DFT results

A Zr atom (in C11H24N3Zr; bonded to 3 N and 5 C, and to O of the surface) of reacted ZrCp(NMe2)3 (turned into C11H24N3Zr (with H from the slab, on O)) on Si0.5Ge0.5(100) with every Si–Ge dimer saturated by OH (on Si) and H (on Ge), adjacent dimers in a row oppositely oriented (adsorption density 0.82 nm⁻²) was studied in r²SCAN ΔSCF on r²SCAN+rVV10 geometries (remark: not checked against measurements; one random arrangement of the alloy; other products may be lower; less sure for a transition metal in a compound), where its initial-state part of the Zr 3d5/2 shift (relative to Zr bonded to 3 N and 5 C in gaseous ZrCp(NMe2)3) equals 0.88 eV.